First-principles data

When a surface Ga atom (bonded to 3 O, and to C of the adsorbate; 1.1 Å below the adsorbate-free surface's top heavy atom) beside intact adsorbed C2H4 on InGaZnO4 (amorphous, 6.9 surface OH per nm²) (coverage 0.86 per nm²) is calculated with r2SCAN ΔSCF on r2SCAN+rVV10 geometries (remark: its lab check passed, but had no case like this; one small patch, and a learned potential made the glass; the surface is metastable, as it has a lower form; a bond of the surface opens), the Ga 2p3/2 binding energy shift relative to the substrate peak is 0.05 eV, the Ga 2p3/2 initial-state shift vs. the substrate line is -0.10 eV and the screening component of the substrate-referenced gallium 2p3/2 binding-energy shift is 0.15 eV.